Calculated properties

ordered In0.875Al0.125As in Amm2 / HSE06 / calculated energy gap: 0.67 eV
kotulskite (PdTe), +2.25% shear deformation between [1-100] and [0001] / WC / average DOS within approximately ±0.2 eV of the Fermi level: 0.493 states/eV per atom / average Fermi velocity: 5.819 10⁵ m/s